CaOsRuO6 (calcium osmium ruthenium oxide) in P312, trigonal (on the lattice of SrOsRuO6) was studied in LAK, where its max. atomic spin moment ms equals 0.000 Bohr magnetons.